Calculated properties

K₂La₂Sb₂O (space group Imm2)
functional: GGA-PBE
volume: 31.0 Å³ per atom

HfSiC₂ (space group P3m1)
functional: GLLB-SC
hole effective mass (harmonic mean over directions): 0.977 m₀

Bi₂TiAlO₆ (space group Amm2), [010] axis strained uniaxially by +1%
functional: GGA-PBEsol
lattice parameter a: 7.700 angstrom
lattice parameter b: 5.533 angstrom
lattice parameter c: 5.583 angstrom
density: 8.222 g/cm^3
average distance from each atom to its closest neighbor: 1.957 angstrom
minimum first-shell coordination distance d_min of O: 1.866 angstrom

Zn₃SeTe₂ (space group P3m1)
functional: HSE06@PBE
calculated band gap: 1.53 eV

Ge (space group P4₃2₁2)
functional: PW91
incompressibility: 52 GPa
observed: bulk modulus = 76 GPa (Ge-III, st12, pressure derivative fixed at 5, compression)

Zr₄NbN₅ (space group R3̄m)
functional: PET-OMAD-S (machine-learned potential)
formation energy from the elements: -1.81 eV per atom

W₂Se₃Te, freestanding sheet, uniaxial ΔL/L0 = +3% along the in-plane direction orthogonal to a shortest lattice vector
functional: HSE06@PBE
calculated direct gap Eg,dir: 1.921 eV

GeSiO4 (space group Cmmm), +3% uniaxial strain along [010]
functional: GGA-PBE
low-frequency dielectric constant: 18.3

WMoO6 (space group Pmm2), +1.5% uniaxial strain along [001]
functional: MS2
calculated direct gap Eg,dir: 0.854 eV

FePtNi₆ (space group Pmm2), under biaxial strain of -1% in the (001) plane
functional: GGA-PBE
lattice parameter a: 4.098 angstrom
lattice parameter b: 5.066 angstrom
lattice parameter c: 4.454 angstrom
density: 10.83 g/cm^3
average distance from each atom to its closest neighbor: 2.497 angstrom
minimum first-shell coordination distance d_min of Pt: 2.533 angstrom

normal spinel MgAl₂O₄, under biaxial strain of -1.5% in the (001) plane, other dimensions fixed
functional: PBEsol+D3
strain energy Es: 5.535 meV atom⁻¹
⟨σ∥⟩ (tension positive): -6.457 GPa

Cs₂Pt₃S₂Se₂ (space group Fmm2)
functional: GGA-PBEsol
remark: without LO-TO splitting
highest phonon wavenumber at q = 0 (without LO–TO splitting): 348 cm-1

SbB₂As₃ (space group P3̄m1)
functional: LDA
density of states within about 0.4 eV of the Fermi energy: 0.302 states/eV per atom

Sc6GaC2Bi (space group P4/mmm), +2% uniaxial strain along [001]
functional: GGA-PBEsol
volume: 18.1 Å³ per atom

Sn₅Ge₃O₈ (space group Imm2), under biaxial strain of +2.25% in the (001) plane
functional: r2SCAN+rVV10
strain energy Es: 10.22 meV atom⁻¹
⟨σ∥⟩ (tension positive): 4.409 GPa

ReSSe (space group P3̄m1), under biaxial strain of -2% in the (0001) plane
functional: PBE+D3(BJ)
remark: doubtful
strain energy Es: 5.983 meV atom⁻¹

TiHfCN (space group R3m)
functional: GGA-PBE
volume: 11.1 Å³ per atom

C (space group Fd-3m), +2% biaxial strain in the (001) plane
functional: LDA
remark: without LO-TO splitting
highest phonon wavenumber at q = 0 (without LO–TO splitting): 1303 cm-1
observed: unstrained C (diamond, Fd-3m): highest zone-centre phonon = 1331 cm⁻¹ (Raman)

ScB₃N₄ (space group Pmm2), fixed AlB₃N₄ cell
functional: PBE+D3(BJ)
density of states within about 0.2 eV of the Fermi energy: 0.169 states/eV per atom

SnMgO₂ (space group Cm)
functional: rev-vdW-DF2
density: 5.226 g/cm^3
average distance from each atom to its closest neighbor: 2.019 angstrom
lattice parameter a: 4.926 angstrom
lattice parameter b: 4.439 angstrom
lattice parameter c: 10.17 angstrom
conventional unit cell angle β: 90.77 deg

MnFeCo3Ni3 (space group R-3m), +1.5% biaxial strain in the (0001) plane
functional: GGA-PBEsol
lattice parameter a: 5.000 angstrom
lattice parameter c: 12.10 angstrom
density: 8.816 g/cm^3
average distance from each atom to its closest neighbor: 2.480 angstrom
minimum first-shell coordination distance d_min of Co: 2.480 angstrom
largest Co–ligand distance in the first coordination shell: 2.500 angstrom

Zn₂CdGa₂GeO₈ (space group Cm)
functional: WC
hole effective mass (harmonic mean over directions): 2.200 m₀

MgCd₂SnO₄ (space group P3m1)
functional: LDA
calculated band gap: 0.00 eV

B20 FeSi, [001] axis strained uniaxially by +2.4%
functional: revPBE
strain energy Es: 5.924 meV atom⁻¹
longitudinal stress in uniaxial tension (+) or compression (−): 6.843 GPa